YZrCu2 (Amm2) by PET-MAD-S 1.6 (machine-learned potential) -> lowest optical phonon at the zone centre (negative if imaginary) 124.8 cm⁻¹
1T-TiS2 (P-3m1), -1% uniaxial strain along [11-20] by vdW-DF3-opt1 -> density of states within about 0.2 eV of the Fermi level 0.196 states/eV per atom, mean Fermi velocity 3.199 10⁵ m/s, energy relative to the unstrained cell 0.780 meV/atom, uniaxial stress, positive in tension -1.378 GPa